According to B3LYP-D4/C-PCM with 12 explicit outer waters, aqueous [TeO2(C2H3O2)(OH)3]²⁻ (octahedral, singlet, ligand bound by 1 carboxyl O; ligand, in any protonation state: acetate) has a mean length of the Te–O bonds to the ligand's carboxyl donors of 2.198 angstrom, a mean Te–oxo bond distance of 1.880 angstrom, an average Te–O distance to the hydroxo ligands of 2.002 angstrom, a nHB donated to outer-shell waters of 2 and a number of H-bonds accepted from outer-shell waters of 9.